r²SCAN run on 4H-carborundum (space group P63mc), boron–magnesium complex (BSi–MgSi), on two quasi-cubic Si lattice sites, total spin moment 2 μB in the +1 charge state and 3 μB in the 0 charge state (remark: the spin is unsure; a lower electronic state was found; one charge would lose its carrier to a band; from an extrapolated curve; such barriers missed their lab check, and real ones can be far lower) finished: Marcus capture barrier (hole capture at charge 0) = 0.11 eV
DD-r2SCAN run on rutile TiO2 (space group P42/mnm), Au on Ti's site, net spin 1 μB at charge 0 and 0 μB at charge -1, in a metastable form at charge 0 and -1 (remark: one charge is never the lowest (negative U); depends on the cell's size; a lower state was found; such barriers missed their lab check, and real ones can be far lower) finished: Marcus capture barrier (electron capture at charge 0) = 0.19 eV
HSE run on alpha-quartz silicon(IV) oxide, carbon–vacancy complex (CSi–VO), total spin moment of 0 μB in the +2 charge state and 1 μB in the +1 charge state, with a metastable structure in the +2 charge state (remark: one charge is never the lowest (negative U); other motions may carry the capture; the carrier changes its orbital on the way; one vibration describes it poorly; such barriers missed their lab check, and real ones can be far lower) finished: Marcus capture barrier (electron capture at charge +2) = 0.46 eV
HISS run on wurtzite ZnO (space group P63mc), Pt on Zn's site, net spin 2 μB at charge +2 and 1 μB at charge +1 (remark: the spin is unsure; such barriers missed their lab check, and real ones can be far lower) finished: Marcus capture barrier (electron capture at charge +2) = 0.46 eV, classical capture barrier from the configuration-coordinate curves (hole capture at charge +1) = 0.01 eV, Marcus capture barrier (hole capture at charge +1) = 0.00 eV
r²SCAN run on o-hafnium(IV) oxide (space group Pca21), tungsten dopant on a hafnium site (WHf), spin magnetic moments of 0 and 1 μB in charge states -4 and -5, respectively (remark: one charge is never the lowest (negative U); an unsure charge correction; one charge would lose its carrier to a band; from an extrapolated curve; such barriers missed their lab check, and real ones can be far lower) finished: Marcus capture barrier (electron capture at charge -4) = 0.24 eV
DD-r2SCAN run on monoclinic zirconium(IV) oxide, bismuth dopant on a zirconium site (BiZr), spin magnetic moments of 0 and 1 μB in charge states +1 and 0, respectively (remark: one charge is never the lowest (negative U); such barriers missed their lab check, and real ones can be far lower) finished: Marcus capture barrier (electron capture at charge +1) = 1.26 eV
HSE run on diamond cubic Si (space group Fd-3m), In on Si's site next to Se on Si's site, net spin 0 μB at charge +1 and 1 μB at charge 0 (remark: such barriers missed their lab check, and real ones can be far lower) finished: Marcus capture barrier (electron capture at charge +1) = 0.11 eV
HISS run on α-aluminum(III) oxide (space group R-3c), magnesium–hydrogen complex (Mg_{Al}–H_{i}), total spin moment of 0 μB in the 0 charge state and 1 μB in the -1 charge state, with a metastable structure in the 0 charge state (remark: one charge is never the lowest (negative U); other motions may carry the capture; one vibration describes it poorly; from an extrapolated curve; such barriers missed their lab check, and real ones can be far lower) finished: Marcus capture barrier (hole capture at charge -1) = 0.31 eV
DD-r2SCAN run on beta-gallium sesquioxide (space group C2/m), gold dopant on a gallium site (AuGa), Ga site, CN = 6 (O), d_avg = 2.00 Å, M = 1 μB (q = +1), 0 μB (q = 0) (remark: such barriers missed their lab check, and real ones can be far lower) finished: Marcus capture barrier (electron capture at charge +1) = 0.62 eV
HISS run on cubic Y2O3 (space group Ia-3), Ge on Y's site, on the Y site with 6 O neighbours at a mean 2.28 Å, net spin 0 μB at charge -1 and 1 μB at charge -2, in a metastable form at charge -1 (remark: one vibration describes it poorly; from an extrapolated curve; such barriers missed their lab check, and real ones can be far lower) finished: Marcus capture barrier (electron capture at charge -1) = 0.09 eV
DD-r2SCAN run on cubic gallium monoarsenide, vacancy–hydrogen complex (Vac_{As}–H_{i}), spin magnetic moments of 1 and 0 μB in charge states +1 and 0, respectively (remark: one charge is never the lowest (negative U); one vibration describes it poorly; from an extrapolated curve; such barriers missed their lab check, and real ones can be far lower) finished: Marcus capture barrier (electron capture at charge +1) = 0.03 eV, classical capture barrier from the configuration-coordinate curves (hole capture at charge 0) = 0.08 eV, Marcus capture barrier (hole capture at charge 0) = 0.05 eV
DD-r2SCAN run on HfZrO4 (space group Pc), W on Hf's site next to interstitial H, net spin 0 μB at charge +3 and 1 μB at charge +2 (remark: the pair isn't bound at some charges; such barriers missed their lab check, and real ones can be far lower) finished: Marcus capture barrier (electron capture at charge +3) = 1.10 eV
DD-r2SCAN run on wurtzite aluminium nitride, palladium dopant on an aluminum site (PdAl), spin magnetic moments of 2 and 1 μB in charge states -1 and -2, respectively (remark: such barriers missed their lab check, and real ones can be far lower) finished: Marcus capture barrier (electron capture at charge -1) = 1.37 eV
DD-r2SCAN run on hexagonal lanthanum sesquioxide, nickel dopant on a lanthanum site (NiLa), spin magnetic moments of 1 and 0 μB in charge states -2 and -3, respectively (remark: it has rearranged away from the named sites; a lower electronic state was found; the carrier changes its orbital on the way; the host also self-traps holes; such barriers missed their lab check, and real ones can be far lower) finished: Marcus capture barrier (hole capture at charge -3) = 2.49 eV
HISS run on C (space group Fd-3m), Pd on C's site, net spin 3 μB at charge -1 and 2 μB at charge -2 (remark: such barriers missed their lab check, and real ones can be far lower) finished: Marcus capture barrier (electron capture at charge -1) = 0.07 eV
DD-r2SCAN run on diamond-cubic germanium (space group Fd-3m), phosphorus–vacancy complex (PGe–VGe), spin magnetic moments of 0 and 1 μB in charge states -1 and -2, respectively (remark: the spin is unsure; other motions may carry the capture; depends on the cell's size; such barriers missed their lab check, and real ones can be far lower) finished: Marcus capture barrier (hole capture at charge -2) = 0.75 eV